Calculated properties

RPBE run on copper at a Σ5 coincidence-site-lattice symmetric tilt boundary in fcc Rh, (310) plane and [001] tilt axis, with 1.09 solute atoms per square nanometre (remark: the same calculation in r2SCAN missed its lab check) finished: minimum segregation energy over all sites, relative to the most stable bulk Rh site (negative if bound) = -0.15 eV
harmonic transition-state theory on r²SCAN+rVV10//rev-vdW-DF2 run on reaction O2* → 2 O* on Ru/Si-terminated CsCl-type RuSi(110) precovered with 13.4 O per nm², simulation cell of 0.97 nm² in the surface plane (remark: the same calculation in rev-vdW-DF2 missed its lab check on clean surfaces' barriers; the surface itself rearranges; the layer rearranges into a higher form than its reference, and a lower one may exist; an adsorbed state may be short-lived; it may split as it lands; the layer has a lower arrangement that the search missed; may include a further rebuilding of the surface; the path may rise further; only an estimate, as no saddle converged) finished: log10 k_f(200 °C) in s⁻¹ = 13.0, log10 k_f(300 °C) in s⁻¹ = 13.0, log10 k_f(400 °C) in s⁻¹ = 13.0
r²SCAN+rVV10 run on initially bare anatase TiO2(101), after replacing 3.4 O per nm² by S, 1.16 nm² cell finished: mean net atomic charge (Bader) of added S with 2 Ti neighbors = -0.84 e, d_S-Ti (avg.), added S bound to 2 Ti = 2.305 Å
DFT-LDA run on rutile-phase TiO2 containing 2 Al in place of Ti and 1 vacant O site per 8 formula units, single-domain (100) film held at +1% biaxial strain, 0 K, fixed cell, most favorable configuration found, space group P1, ideal rutile coordinate system (remark: the same calculation in r2SCAN+rVV10 missed its lab check; undoped rutile TiO2 comes out much too soft) finished: lowest principal static dielectric constant = 28.6, principal static dielectric constant ε_2 (ε_1 ≤ ε_2 ≤ ε_3) = 32.5, highest principal value of the static permittivity tensor = 77.5
r2SCAN meta-GGA run on an O vacancy near the interface of amorphous Al2O3 on amorphous InGaZnO4, 6.6 Å into the amorphous InGaZnO4 from interface 2, total charge +2, reaction: H in the O vacancy + H on a nearby anion → the vacancy + H2 (remark: one path at one site in one model; not checked against measurements) finished: E_a,rev = 0.51 eV
ωB97M-V//ωB97X-D3(BJ) run on gaseous As(tBu), name: (tert-butyl)arsenic (remark: not checked against measurements) finished: vertical ionisation energy (VIE) = 8.26 eV, IE_ad (rearranged cation structure) = 7.73 eV, EA (vertical) = 0.83 eV, adiabatic electron affinity EA_ad = 0.92 eV, VDE (anion) = 0.91 eV
r²SCAN-D4/SMD//B3LYP-D4 run on aqueous cleavage of the Si-Si bond of SiH-Si at a corner of a ten-atom cage cut from silicon and capped with H, as on a (111) face (a cluster model of silicon) by HF, plus 3 explicit H2O, etchant conc. 1 M, proceeding associatively (remark: this method missed its lab check; a structure keeps a stray imaginary mode) finished: relative Gibbs energy of the intermediate adduct (25 °C, separated reactants taken as zero) = 81.3 kJ/mol
r2SCAN meta-GGA run on low-density a-InGaZnO4 model with ρ = 5.53 g·cm⁻³, O atom (bonded to 3 Ga; 2.97 Å from the defect) at an O vacancy holding one H (charge -1; as H on metal; the missing O was bonded to 1 In, 1 Ga and 1 Zn; nearest metals Zn at 1.8 Å, In at 2.4 Å, Ga at 2.8 Å, In at 2.9 Å and Zn at 3.0 Å) (remark: such values missed their lab check; a learned potential made the glass; metals trap two of the electrons, and in HSE06 such forms are almost never as stable as charge +1; includes a lasting rearrangement of the glass) finished: oxygen-17 quadrupolar coupling C_Q = -4.47 MHz, quadrupolar asymmetry parameter η_Q = 0.84